formula; space group; case; functional; remark; result
gas-phase abstraction Al(CH3CH(CH3)O)(CH3)2 + CH3 → Al(CH3CH(CH3)O)(CH2)(CH3) + CH4; -; -; ωB97X-D3(BJ); -; "Hirshfeld atomic charge of aluminum in product 1 0.58 e; newly formed C–H bond distance in product 2 1.10 Å; Mayer bond index for the C-H bond formed in the second product 1.00; Hirshfeld charge of the carbon atom in the second product -0.17 e"
amorphous 1:2:1 indium-gallium-zinc oxide; -; "O atom (bonded to 2 In and 1 Ga; 3.22 Å from the defect) at an O vacancy holding one H (charge -1; as H on metal; the missing O was bonded to 1 In and 2 Ga; nearest metals In at 1.6 Å, Ga at 1.7 Å, Ga at 2.0 Å, Zn at 3.4 Å and In at 3.8 Å)"; LAK on r2SCAN geometries; "such values missed their lab check; a learned potential made the glass; metals trap two of the electrons, and in HSE06 such forms are almost never as stable as charge +1; the sign means little, as η is near 1"; ¹⁷O quadrupolar coupling constant C_Q 4.10 MHz
CH₃ adlayer on the Ni(111) surface; -; in-plane cell area 0.85 nm²; optB88-vdW//rev-vdW-DF2; not checked against measurements; "average chemisorption or physisorption energy per adsorbate at 1.2 per nm², negative if bound -2.07 eV; average chemisorption or physisorption energy per adsorbate at 3.5 per nm², negative if bound -2.04 eV; average chemisorption or physisorption energy per adsorbate at 4.7 per nm², negative if bound -2.02 eV; average chemisorption or physisorption energy per adsorbate at 5.9 per nm², negative if bound -1.97 eV; average chemisorption or physisorption energy per adsorbate at 7.1 per nm², negative if bound -1.92 eV; average chemisorption or physisorption energy per adsorbate at 8.3 per nm², negative if bound -1.89 eV"
rutile TiO₂; -; (101) film strained 25% of the way to the lattice of SnO2, space group P1, the ideal rutile cell's axes, single domain at 0 K and fixed strain; DFT-PBEsol; "the same calculation in r2SCAN+rVV10 missed its lab check; its symmetry isn't settled; r2SCAN+rVV10 missed a lab check of how strain shifts anatase's soft mode; undoped rutile TiO2 comes out much too soft"; "change in out-of-plane polarization from 0 to 1 MV/cm, for the softer sign of the field 36.10 μC/cm²; stored energy density U (E = 1 MV/cm, out of plane, softer polarity) 12.07 J/cm³"
CC(C)CHCHCC on Ru(101̄5); -; -; optB88-vdW//rev-vdW-DF2; the same calculation in rev-vdW-DF2 missed its lab check; formation energy ΔEf with respect to gaseous CH₄ and H₂ 7.31 eV
pseudomorphic Au on Hf(0001); -; 2 monolayers; r2SCAN+rVV10; the slab's magnetism may be an artefact; "Φ 5.05 eV; shortest bond from the contact layer to a substrate Hf atom 2.82 Å; top-layer spin magnetic moment per atom (Hirshfeld, absolute value) 0.00 Bohr magnetons; surface d-band center vs. EF, top layer -3.30 eV"
monoclinic (P21/c) HfO2; -; clamped to the polar phase's (001) plane at 0% biaxial strain, in its own lowest orientation; r2SCAN+rVV10; not checked against measurements; "shortest edge length of the pseudo-cubic unit cell 5.019 Å; second-longest pseudocubic lattice parameter 5.231 Å; longest edge of the pseudocubic cell 5.243 Å"
3C-SiC; F-43m; vacancy of C next to a vacancy of Si, 3C polytype, charge +1, spin 3/2, about C3v symmetry, nucleus: Si with 3 C at 1.86 to 1.87 Å, 3.78 Å from the atom with the most spin, mean of 3 alike; DD-PBE0 on HSE06 geometries; "a state with opposed spins is lower; not HSE06's ground state"; integrated spin magnetization in the atom's Voronoi volume 0.011 electrons
gaseous FeI(CO); -; name: carbonyliodoiron; B2GP-PLYP-D3(BJ)//ωB97X-D3(BJ); not checked against measurements; "vertical ionization energy 8.79 eV; adiabatic ionisation potential (AIP) 8.35 eV; adiabatic electron affinity EA_ad 1.06 eV"
titanium disilicide (TiSi₂); #70; vacancy-mediated Mo diffusion, Ti-substitutional, in a pair with V_Ti, axes chosen so that c > b > a, rich limits at Δμi = 0 or zero vacancy formation energy, whichever is reached first, without other compounds; PBEsol on r2SCAN geometries; "the same calculation in r2SCAN missed its lab check; diffusion in real samples may be far faster"; "Q with thermal equilibrium vacancies (Ti-rich limit) 9.25 eV; Q with thermal equilibrium vacancies (Si-rich limit) 7.24 eV"
vulcanite copper monotelluride; #59; crystal structure from r²SCAN, cell edges a, b, c in order of increasing length; r2SCAN + SOC + Boltzmann transport with a constant mean free path; "not checked against measurements; without dispersion, so weakly bound layers or chains may lie too far apart; the lattice has imaginary phonons at 295 K in one or more functionals"; "transverse Lorentz-force magnetoresistance Δρ/ρ (mean over three axes, B × MFP = 100 T nm) 0.95 %; transverse Lorentz-force magnetoresistance Δρ/ρ (mean over three axes, B × MFP = 1000 T nm) 33 %; longitudinal orbital magnetoresistance Δρ/ρ at Bℓ = 100 T nm, averaged over three axes 0.93 %; longitudinal orbital magnetoresistance Δρ/ρ at Bℓ = 1000 T nm, averaged over three axes 19 %"
amorphous Ga-Zn mixed oxide with a molar Ga-to-Zn ratio of 5:1; -; "O atom (bonded to 3 Ga; 2.98 Å from the defect) at an O vacancy holding two H (charge +2; as one H on metal and a hydroxyl; the missing O was bonded to 2 Ga and 2 Zn; nearest metals Ga at 1.8 Å, Zn at 2.2 Å, Ga at 2.3 Å, Zn at 2.5 Å and Ga at 3.2 Å)"; LAK on r2SCAN geometries; "such values missed their lab check; a learned potential made the glass; the sign means little, as η is near 1"; ¹⁷O quadrupolar coupling constant C_Q 4.92 MHz
wurtzite-structure Al₀.₇₅Sc₀.₂₅N with 6.25% cation-site occupancy by hafnium and 2.08% charge-compensating metal-site vacancies; -; film orientation (0001), -1% biaxial strain, single quasi-random Al₃₂Sc₁₂Hf₃N₄₈ supercell, mono-domain; DFT (LDA); not checked against measurements; "elastic constant C11 309 GPa; elastic constant C12 167 GPa; elastic constant C13 136 GPa; elastic constant C33 218 GPa; elastic constant C44 98 GPa"
InGaZnO₄ in a low-density amorphous state at 5.53 g/cm³; -; "O atom (of a hydroxyl; neighbours Ga at 1.91 Å (which has 4 O), Zn at 2.01 Å (4 O), In at 2.41 Å (6 O); H at 0.996 Å; 1.0 Å from the defect) at interstitial H (charge +1; as a hydroxyl; nearest metals Zn at 2.4 Å, Ga at 2.5 Å, Ga at 2.5 Å, In at 2.6 Å and In at 3.0 Å), 1 eV broadening, energies calibrated against the measured ZnO peak"; LAK with a full core hole on r2SCAN geometries; "not checked against measurements; a learned potential made the glass"; "O K-edge absorption intensity at the top of peak 1 of 3 (as a cross section) 0.82 Mb; absolute height of the 2nd of 3 peaks in the oxygen K-edge absorption spectrum 1.55 Mb; oxygen K-edge X-ray absorption cross section at peak 3 of 3 0.92 Mb"
Al(CH₃)₂Cl* → Al(CH₃)Cl* + CH₃* on Mo(110); -; -; r2SCAN+rVV10//rev-vdW-DF2; "this method puts whole depositions too far uphill; a pose with a barely broken bond is lower"; ΔE_rxn (species adsorbed separately) -0.20 eV
an O vacancy holding one H in amorphous In-Ga-Zn oxide (In:Ga:Zn = 2:1:1); -; charge -1, with H bonded to In at 1.87 Å, In at 1.94 Å, and 2.62 Å from the nearest O; DFT-r2SCAN; "a learned potential made the glass; this method's wavenumbers just missed their lab check"; "top harmonic frequency among the H vibrations 1526 cm⁻¹; Bader charge of the hydrogen atom -0.47 e"
C₂H₄ on δ-Ni₂Si(100), Ni-terminated, in the b < a < c axis setting; -; -; rev-vdW-DF2; this method missed its lab check; "adsorption energy (negative values indicate binding) -1.36 eV; formation energy ΔEf with respect to gaseous CH₄ and H₂ 1.00 eV"
polar orthorhombic (Pca21) Hf0.5Zr0.5O2; -; (101) film at -3% biaxial strain, one quasi-random Hf16Zr16O64 cell, single domain, axis 1 the long one and 3 along the polarization as counted from fluorite; r2SCAN+rVV10; -; "clamped-ion piezoelectric stress constant e33 0.65 C m⁻²; e33^int -2.71 C m⁻²; clamped-ion elastic stiffness C33 458 GPa"
the gas-phase dissociation GeMe3(OSiH3) → GeMe2(OSiH3) + CH3; -; -; B2GP-PLYP-D3(BJ)//ωB97X-D3(BJ); not checked against measurements; ΔE_diss(0 K) 3.40 eV
F solute at the CSL-matched Mo(110)‖Ru(0001) interface; -; 1 solute per 1.05 nm², 15:16 surface unit cell match, twist angle 24.7°, Ru strain 3% and 0.9%; DFT-r2SCAN; "not checked against measurements; an idealized interface, with no sites tried inside the Ru"; FS segregation energy on the Ru side of the fracture (reference: substitutional solute in bulk Mo, negative = bound) -4.32 eV
β-Si3N4(0001) with 6.0 NH2 and 6.0 NH per nm²; -; Zn atom (bonded to 2 C, and to N of the surface) of intact adsorbed ZnEt2, coverage 0.67 per nm²; HSE06 ΔSCF on r2SCAN+rVV10 geometries; not checked against measurements; core-level Zn 2p3/2 binding-energy shift (relative to Zn bonded to 2 C in gaseous ZnEt2) -3.03 eV
α-cristobalite SiO2(101) with 4.9 single silanols per nm²; -; etch step (*CH2)SiF2(CH3) + H2O(g) → *CH3 + SiF2(CH3)(OH)(g) (H2O breaking the last Si-C back bond), 1.63 nm² cell; HSE06-D3(BJ)//r2SCAN+rVV10 with a CCSD(T) cluster correction; not checked against measurements; "E_ads = E(surface + reactant) − E(surface) − E(reactant) -0.70 eV; reaction energy ΔEr (free reactants → free products) -0.66 eV; final-state energy relative to the separated reactants (products still adsorbed) -1.10 eV; desorption energy E_des of the volatile product 0.44 eV"
zinc-blende aluminum phosphide; -; vacancy on the P sublattice, N_defect = 1e20 cm^-3, charge state +3, free-carrier scattering omitted; r2SCAN + T-matrix and Boltzmann transport; "this method missed its lab check on dopants that give free carriers; the defect's scattering is probably a little low; a lower structure may have been missed; this charge state may not be the stable one"; "phonon thermal conductivity at 300 K with mean free paths limited to 20 nm by boundary scattering 8.95 W/m·K; phonon thermal conductivity at 300 K with mean free paths limited to 100 nm by boundary scattering 15.5 W/m·K; phonon thermal conductivity at 300 K with mean free paths limited to 1000 nm by boundary scattering 24.0 W/m·K"
Si–O bond hydrolysis of SiF₃-OH in water; -; in neat water with 3 additional explicit waters, associative route; DLPNO-CCSD(T)/CBS//B3LYP-D4 plus ωB97M-V/SMD solvation; "this method missed its lab check; the change with temperature is unreliable"; "log10(k_Eyring/s⁻¹) per bond at 80 °C in pure water 7.8; log10(k_Eyring/s⁻¹) per bond at 160 °C in pure water 7.3"